DFT results

Compound, Space group, Case, Functional, Remark, Result
triclinic ScHf5N5, "P-1, triclinic", "neutral interstitial nitrogen, 33-atom host supercell", r²SCAN, -, N(E) within ~0.4 eV of EF 0.281 states/eV per atom
orthorhombic Ru3CuAl4, "Pmmm, orthorhombic", -, HSEsol, -, N(E) within ~0.4 eV of EF 0.174 states/eV per atom
rhombohedral Zr2V3Mn, "R-3m, rhombohedral", -, AM05, -, N(E) within ~0.4 eV of EF 1.114 states/eV per atom
C15 LuRh2, "Fd-3m, cubic", "neutral interstitial nitrogen atom, 24-atom host supercell", r2SCAN+SOC, -, N(E) within ~0.4 eV of EF 0.688 states/eV per atom
monoclinic Ge3Sb2Se3Te3, "Cm, monoclinic", "substitutional indium on the germanium site (site 2 of 3), substitution level 1/9", OFR2, -, N(E) within ~0.4 eV of EF 0.318 states/eV per atom
monoclinic Rh10GeAs4, "C2/m, monoclinic", "substitutional silver on the rhodium site (site 4 of 5), substitution level 1/30", HSE06, -, N(E) within ~0.4 eV of EF 0.303 states/eV per atom
triclinic Ti8Ta2C5, "P-1, triclinic", -, PBEsol, -, N(E) within ~0.4 eV of EF 0.635 states/eV per atom
ErPt2 Laves phase, -, "substitutional zirconium on the erbium site, substitution level 1/8", HSE06, not the ground state; doubtful, N(E) within ~0.4 eV of EF 0.494 states/eV per atom; net spin magnetic moment per cell 21.56 Bohr magnetons
rhombohedral Ba6PdN, "R-3, rhombohedral", "substitutional carbon on the nitrogen site, substitution level 1/4", r²SCAN, -, N(E) within ~0.4 eV of EF 0.944 states/eV per atom
β1-Cu3Al, "Fm-3m, cubic", -, rev-vdW-DF2, -, N(E) within ~0.4 eV of EF 0.271 states/eV per atom
ScTeS, Cmcm, "neutral O interstitial, 36-atom cell", BLYP, -, N(E) within ~0.4 eV of EF 0.236 states/eV per atom
orthorhombic Ba2Au3Zn4Sn, "C222, orthorhombic", "neutral zinc-on-gold antisite (4-fold site), 30-atom host supercell", r2SCAN+SOC, -, N(E) within ~0.4 eV of EF 0.449 states/eV per atom
cubic RuPd7, "Fm-3m, cubic", "substitutional manganese on the ruthenium site, substitution level 1/4", HSE06, "doubtful: the cells may be in different spin or electronic states, so their differences needn't come from the stated change", N(E) within ~0.4 eV of EF 0.528 states/eV per atom
rhombohedral ordered W1.5Mo1.5Al, "R32, rhombohedral", "neutral tungsten vacancy defect, 32-atom host supercell", rSCAN, -, N(E) within ~0.4 eV of EF 0.498 states/eV per atom
La4NiGa3, Pmm2, -, PBEsol, -, N(E) within ~0.4 eV of EF 1.014 states/eV per atom
tetragonal LaIrAl6, "P4/mmm, tetragonal", "substitutional zirconium on the lanthanum site, substitution level 1/4", PBEsol, -, N(E) within ~0.4 eV of EF 0.339 states/eV per atom
rhombohedral Hf6ZrCN6, "R3m, rhombohedral", -, r2SCAN+SOC, -, N(E) within ~0.4 eV of EF 0.278 states/eV per atom
monoclinic Ag3SbTe4, "C2/m, monoclinic", "neutral tellurium vacancy defect (next to 5 Ag and 1 Sb), 24-atom host supercell", r2SCAN+SOC, -, N(E) within ~0.4 eV of EF 0.416 states/eV per atom
orthorhombic La4Cu3S4O4, "Fmm2, orthorhombic", "neutral oxygen vacancy defect (site 1 of 2), 30-atom host supercell", PBEsol, doubtful: it relaxed to a cell whose proportions differ from the given one's by over 8%, N(E) within ~0.4 eV of EF 0.017 states/eV per atom
rhombohedral Fe3Co4, "R-3m, rhombohedral", "substitutional copper on the cobalt site (site 2 of 2), substitution level 1/16", r2SCAN+rVV10, -, N(E) within ~0.4 eV of EF 0.464 states/eV per atom; spin polarization ratio near the Fermi energy -47.69 %; net spin magnetic moment per cell 62.28 Bohr magnetons; largest local spin magnetic moment μ_spin 3.055 Bohr magnetons
CuMoO4-III, -, "substitutional carbon on the oxygen site (next to 2 Cu and 1 Mo), substitution level 1/16", r²SCAN, not the ground state, N(E) within ~0.4 eV of EF 0.147 states/eV per atom; spin polarization ratio near the Fermi energy -1.08 %; net spin magnetic moment per cell 3.889 Bohr magnetons; largest local spin magnetic moment μ_spin 0.674 Bohr magnetons
trigonal Hf6NiSe2, "P31m, trigonal", "neutral interstitial hydrogen atom, 27-atom host supercell", HSEsol, -, N(E) within ~0.4 eV of EF 0.451 states/eV per atom
tetragonal CaCo2BP, "I4mm, tetragonal", "substitutional palladium on the cobalt site, substitution level 1/10", optPBE-vdW, -, N(E) within ~0.4 eV of EF 0.456 states/eV per atom
tetragonal ordered Hf0.5Ti1.5Pd, "P4mm, tetragonal", -, HSE06, -, N(E) within ~0.4 eV of EF 0.529 states/eV per atom
Ta2GaC MAX phase, -, "substitutional phosphorus on the carbon site, substitution level 1/8", r2SCAN+SOC, -, N(E) within ~0.4 eV of EF 0.389 states/eV per atom
hexagonal Mg14ZnGa, "P-6m2, hexagonal", "neutral magnesium vacancy defect (next to 10 Mg and 2 Zn), 48-atom host supercell", PBEsol, doubtful, N(E) within ~0.4 eV of EF 0.365 states/eV per atom
skutterudite RhP3, -, "substitutional antimony on the phosphorus site, substitution level 1/24", TPSS, -, N(E) within ~0.4 eV of EF 0.131 states/eV per atom
tetragonal CuNb2Sb3, "P-4m2, tetragonal", -, PBEsol, -, N(E) within ~0.4 eV of EF 0.577 states/eV per atom
Pt3TeS2Se3, P3m1, -, optB88-vdW, doubtful, N(E) within ~0.4 eV of EF 0.245 states/eV per atom
hexagonal La2Cu3Al, "P63/mmc, hexagonal", -, HSE06, -, N(E) within ~0.4 eV of EF 0.388 states/eV per atom
rock-salt HfC, "Fm-3m, cubic", "substitutional fluorine on the carbon site, doped with 6.25% fluorine", PBEsol, -, N(E) within ~0.4 eV of EF 0.197 states/eV per atom
Ta5Nb2MoC8, C2/m, "Bi substituting for Ta (site 1 of 4), 1 in 10", r2SCAN+D3(BJ), -, N(E) within ~0.4 eV of EF 0.333 states/eV per atom